First-principles data

Crystal & Case & Functional & Remark & Result \\
\hline
Mo(C6H6)2(ads) on clean Ru(0001) & undissociated, 0.99 molecules/nm² & r²SCAN+rVV10 & partly dissociated, with a bond stretched by over 18%; at best metastable, as a reacted form is lower in r2SCAN+rVV10 & net atoms-in-molecules (Bader) charge on the adsorbate -0.31 e; adsorption-induced work function change -1.80 eV \\
the gas-phase reaction ScCp2Br → ScCp2 + Br & - & a collision-limit estimate on r²SCAN-D4//PBE0-D3(BJ) & not checked against measurements & log10 of the upper-bound first-order rate constant (s⁻¹) in the high-pressure limit at 200 °C -30.2; log10 of the upper-bound first-order rate constant (s⁻¹) in the high-pressure limit at 300 °C -22.0; log10 of the upper-bound first-order rate constant (s⁻¹) in the high-pressure limit at 400 °C -16.2 \\
Ti + Cd system (two neutral atoms in free space) & collision: head-on, energy: CM frame, electronic state: lowest found & scalar-relativistic ωB97M-V & not checked against measurements & minimum internuclear distance at a collision energy of 1000 eV 0.602 Å; minimum internuclear distance at a collision energy of 3000 eV 0.4153 Å \\
AlH3Br(ads) → AlH3(ads) + Br(ads) on the Mo(110) surface & - & harmonic transition-state theory on r²SCAN+rVV10//rev-vdW-DF2 & the same calculation in rev-vdW-DF2 missed its lab check on barriers; a bond is so stretched that an adsorbate may be little more than its pieces; no saddle, as the path falls straight to the products; further bonds break past the saddle & log10 of the forward rate coefficient in s⁻¹ at 200 °C 11.5; log10 of the forward rate coefficient in s⁻¹ at 300 °C 11.8; log10 of the forward rate coefficient in s⁻¹ at 400 °C 12.0 \\
the aqueous reaction H3PO4 + SiF3(OH) → H2O + SiF3(OP(O)(OH)2) & undissociated molecules at 1 mol/L in pure water, no explicit solvent & LC-ωPBE-D3(BJ)/SMD//B3LYP-D4 & checked against only a few measurements & G(products) − G(reactants) at 25 °C 23.0 kJ mol⁻¹ \\
Hf0.5Zr0.5O2:Ca (Pca2₁, 3.12% cation-site substitution, 1.56% of O sites vacant for charge balance) & film orientation (001), -3% biaxial strain, Zr16Hf15CaO63 simulation cell, one quasi-random structure & r²SCAN+rVV10 & - & effective CN of O 3.4; mean interatomic distance from O to its bonded neighbors 2.112 Å \\
the reaction CH3N* → CH3* + N* on Ni(111) & - & harmonic transition-state theory on optB88-vdW//rev-vdW-DF2 & the same calculation in rev-vdW-DF2 missed its lab check on barriers & log10 of the forward rate coefficient in s⁻¹ at 200 °C -3.7; log10 of the forward rate coefficient in s⁻¹ at 300 °C -0.8; log10 of the forward rate coefficient in s⁻¹ at 400 °C 1.3; log10(k_rev/s⁻¹) at 300 °C, per site at unit coverages 2.8 \\
amorphous HfO2 & one Ar atom, at one cell's bottleneck, in a ring of 5 Hf and 5 O atoms, centred 1.43 Å from the nearest atom of the undisturbed glass, closest contact Ar to O 2.46 Å, at the transition state & r²SCAN+rVV10 & a learned potential made the glass; bonds of the glass change & argon partial charge from Bader analysis -0.02 e; maximum atomic displacement of the glass 1.61 Å; glass strain energy 3.57 eV; residual deformation energy of the host after guest removal 2.22 eV \\
amorphous indium gallium zinc oxide with an atomic ratio of In:Ga:Zn = 1:1:2 & Zn atom (bonded to 4 O; 3.39 Å from the defect) at interstitial H (charge -1; as H on metal; nearest metals Zn at 1.7 Å, In at 2.1 Å, Zn at 2.3 Å, Ga at 2.6 Å and In at 3.2 Å) & r2SCAN & such values missed their lab check; a learned potential made the glass; usually not the lowest form at this charge & ⁶⁷Zn C_Q -7.8 MHz; EFG asymmetry parameter η 0.63 \\
the aqueous cleavage of the Si-O bond of Si(OCH3)2(CH2OC(O)(CH2CH2CH3))-OCH3 by acid hydrolysis with H3O⁺ & 3 further explicit waters, etchant at 1 mol/L, associative path & ωB97M-V/C-PCM//B3LYP-D4 & this method missed its lab check; the change with temperature is unreliable; probably too high, as the hydronium must stay beside the bond & per-bond log10 TST rate (rate in s⁻¹) for 1 M etchant at T = 80 °C 0.9; per-bond log10 TST rate (rate in s⁻¹) for 1 M etchant at T = 160 °C 1.1 \\
Co(CH2CHCH2)(CO)* → Co(CH2CHCH2)* + CO* on Al/Co-terminated CoAl(110) & - & rev-vdW-DF2 & this method missed its lab check; the program warned about an electronic state & activation energy from the adsorbed reactant 0.33 eV \\
hydroxylated monoclinic ZrO2(-111), with 4.5 bridging OH per nm² & reaction O-H* + Hf(NO3)4 → O-Hf(NO3)3* + HNO3, 1.33 nm² cell, gas at 10 Pa & transition-state theory on optB88-vdW//r²SCAN+rVV10 & not checked against measurements & k_B T² d ln k_des/dT for the gaseous product at 250 °C 0.86 eV; log10(k_des/s⁻¹) of the gaseous product at 250 °C 10.1 \\
intermediate in the aqueous oxidation of the Si-Si bond of Si(SiH3)2(OH)-SiH3 (a cluster model of silicon) by peracetic acid & 3 further explicit waters, etchant at 1 mol/L, multistep oxidation; at this point: adduct & ωB97M-V/SMD//B3LYP-D4 & - & bond order (Wiberg) of the Si–Si linkage to the departing fragment 0.88; net atomic charge of the silicon centre from intrinsic atomic orbitals 0.71 e; q_IAO(leaving Si) 0.31 e \\
the gas-phase dissociation RhCp(PF3)⁺ → RhCp + PF3⁺ & - & ωB97M-V//ωB97X-D3(BJ) & not checked against measurements & dissociation energy at 0 K 6.36 eV \\
non-crystalline Ta2O5 & one H2O molecule, most favorable site in one cell, center to nearest glass atom 2.3 Å before insertion, shortest contact after insertion 1.75 Å for H–O & r²SCAN on r²SCAN+rVV10 geometries & not checked against measurements; a learned potential made the glass; for the intact gas, which may also react with the glass & dissolution energy (referenced to the free gas, negative if favorable) -0.95 eV \\
aqueous cleavage of the Si-C bond of Si(OH)3-CH2NH2 (a cluster model of a low-k film, as made or after a plasma) by HF & explicit solvation by 3 further H2O, 1 mol dm⁻³ etchant, by an associative mechanism & DLPNO-CCSD(T)/CBS//B3LYP-D4 plus ωB97M-V/SMD solvation & this method missed its lab check; the change with temperature is unreliable & per-bond log10 TST rate (rate in s⁻¹) for 1 M etchant at T = 80 °C -3.1 \\
otherwise H-covered Si(001)-2×1 & band of the scissor of BH2 bonded to Ge and Si (one mode per cell) at the reacting site after the step B2H6(g) → BH3* + BH3(g) (at the two atoms of one dimer (bare Si and bare Ge)), 2.4 nm² cell & rev-vdW-DF2 & not checked against measurements; the product may have lower forms & out-of-plane IR intensity per cell 17 km/mol \\
Pt (111), bare & reaction HfCpCl3 → HfCl3* + C5H5* (HfCpCl3 = trichloro(cyclopentadienyl)hafnium), A = 1.07 nm² per cell & optB88-vdW//r²SCAN+rVV10 & not checked against measurements; its electronic state is in doubt & ΔE, separated reactants → adsorbed products -2.91 eV \\
near-interfacial nitrogen vacancy in the Al2O3/GaN(0001) system & 0.9 Å into GaN from interface 2, N-face GaN (000-1) / Al2O3, mixed 1 Al, 3 Ga coordination & TASK & one site in one model; the same calculation in HSE06 missed its lab check & disproportionation energy U_eff for 2 D^q → D^(q+1) + D^(q−1), q = +1 2.84 eV; disproportionation energy U_eff for 2 D^q → D^(q+1) + D^(q−1), q = 0 0.51 eV \\
gas-phase electron-impact dissociative ionization MoF5(OH) + e⁻ → OH⁺ + MoF5 + 2e⁻ & - & ωB97M-V//ωB97X-D3(BJ) & not checked against measurements & 0 K thermochemical threshold energy 15.62 eV \\
polar orthorhombic (Pca21) Hf0.5Zr0.5O2 with Ge on 6.25% of the cation sites & (001) film at -3% biaxial strain, one quasi-random Hf15Zr15Ge2O64 cell, uniform polarization reversal through the tetragonal structure & r²SCAN+rVV10 & - & average displacement of the anions with respect to the cations 0.570 Å; effective charge of an anion over its travel -2.02 e \\
uncovered Nb(110) surface & etch step CCl4(g) → CCl (on 4 Nb) + 3 Cl (each on 3 Nb) (CCl4 breaking its C-Cl bond), surface area of 1.23 nm² per cell & r²SCAN+rVV10 & - & reaction ZPE change, ΔZPE_rxn (product minus separated reactants) -0.02 eV \\
elementary step RhCl(PF3)2* + B* → Rh(PF3)2* + BCl* on Rh(111) & - & harmonic transition-state theory on rev-vdW-DF2 & this method missed its lab check on barriers & log10 of the forward reaction rate per site in s⁻¹ at unit coverages and 200 °C 8.7; log10 of the forward reaction rate per site in s⁻¹ at unit coverages and 300 °C 9.4; log10 of the forward reaction rate per site in s⁻¹ at unit coverages and 400 °C 9.9; log10(k_rev/s⁻¹) at 300 °C, per site at unit coverages 5.8 \\
silyl-transfer reaction MoOCl4 + SiH2Cl2 → MoO(SiHCl2)Cl3 + HCl in the gas phase & - & r²SCAN-D4//ωB97X-D3(BJ) (ωB97X-V for some structures) & not checked against measurements & enthalpy of activation at 298 K (singlet pathway, from separated reactants) 119.6 kJ mol⁻¹ \\
amorphous SiO2 bearing 4.1 OH groups per square nanometer & Hf atom (in C6H16HfN2; bonded to 2 N, and to 2 O of the surface) of the adsorbed product of the step O-H* + O-Hf(NEtMe)3* → (O)2Hf(NEtMe)2* + HNEtMe (earlier: Hf(NEtMe)4 binds at O-H and loses NEtMe as HNEtMe), adsorbed at an areal density of 0.69/nm² & PBEsol ΔSCF on r²SCAN+rVV10 geometries & not checked against measurements; one small patch, and a learned potential made the glass; the surface is metastable, as it has a lower form; the product may have lower forms; less sure for a transition metal in a compound & Hf 4f7/2 XPS chemical shift vs. Hf bonded to 4 N in TEMAHf vapor 1.35 eV \\
water molecule taken up intact or as two OH groups by a loosely packed amorphous InGaZnO4 network of density 5.24 g/cm³ & at a site beside a void where it rests at charge 0 as two hydroxyls, with O bonded to Zn at 1.99 Å, Zn at 2.04 Å, In at 2.25 Å, and O bonded to Zn at 2.02 Å, In at 2.18 Å, Fermi level at the conduction band minimum, against water vapour & HISS & a learned potential made the glass; not checked against measurements, and a related check on crystals missed; without dispersion; one site in one model & formation energy in charge state 0 -1.02 eV \\
amorphous Al2O3 with 7.2 OH per nm² & reaction MoCl5 → MoCl4* + Cl* at a full inhibitor layer of iodoethane (bound by EtI + H* → C2H5* + HI; 4.5 per nm²), less one molecule per cell,, 1.11 nm² cell, gas at 10 Pa & transition-state theory on HSE06-D3(BJ)//r²SCAN+rVV10 & not checked against measurements; a higher saddle may lie on the way; a product has no bond to the surface, and might desorb; a surface atom is drawn up, over an unknown barrier; an unconfirmed saddle; one patch of a glass that a learned potential made; other bonds change too; the product can fall back, so it assumes a further step that takes 1 s; the slab has a lower form; with estimated vibrations & log10 of the net rate per site in s⁻¹ at 250 °C, for this reaction in the absence of competing ones 2.5; log10 of the net rate per site in s⁻¹ at 400 °C, for this reaction in the absence of competing ones 1.5; log10 of the net rate per site in s⁻¹ at 550 °C, for this reaction in the absence of competing ones -1.0 \\
H atom transfer from adsorbed H2O to the Al-terminated RuAl(100) surface, leaving OH* & - & rev-vdW-DF2 & this method missed its lab check & activation energy from the adsorbed reactant 0.37 eV; apparent activation energy relative to the gas-phase reactant -0.23 eV \\
Li + O system (two neutral atoms in free space) & collision: head-on, energy: CM frame, electronic state: lowest found & scalar-relativistic ωB97M-V & not checked against measurements & minimum internuclear distance at a collision energy of 1000 eV 0.1555 Å; minimum internuclear distance at a collision energy of 3000 eV 0.0748 Å \\
the reaction SiI3N(C(CH3)(NCH3))(CH3)* → SiI2N(C(CH3)(NCH3))(CH3)* + I* on Si-terminated CoSi2(111) & - & rev-vdW-DF2 & not checked against measurements; a lower, chelated state may have been missed & surface reaction energy ΔE, each adsorbate in its own cell -2.23 eV \\
monoclinic polymorph of Hf0.25Zr0.75O2 (space group P21/c) & σ = 0, single SQS configuration, Zr24Hf8O64 & r²SCAN+rVV10 & - & effective CN of Hf 6.8; mean interatomic distance from Hf to its bonded neighbors 2.130 Å; effective CN of Zr 6.7; mean interatomic distance from Zr to its bonded neighbors 2.141 Å; effective CN of O 3.4; mean interatomic distance from O to its bonded neighbors 2.139 Å \\
hexagonal GaN & complex formed by a Be-for-Ga substitution and H in an interstitial position, charge 0, C3v symmetry, local vibrational mode: the highest of 5, mainly a stretch of N-H & RPBE at r²SCAN's lattice & - & harmonic vibrational frequency 3488 cm^-1 \\